Within r2SCAN, LaRuZn2 [C2/c] is found to have an absolute value of eQV_zz/h at the ruthenium nucleus of 206 MHz, a Ru NQR frequency ν_NQR (highest line) of 60.4 MHz, a Zn-site V_zz of 5.34 ×10²¹ V/m², a η_Q(Zn) of 0.77, an absolute value of eQV_zz/h at the zinc nucleus of 15.8 MHz and a Zn NQR frequency ν_NQR (highest line) of 4.33 MHz.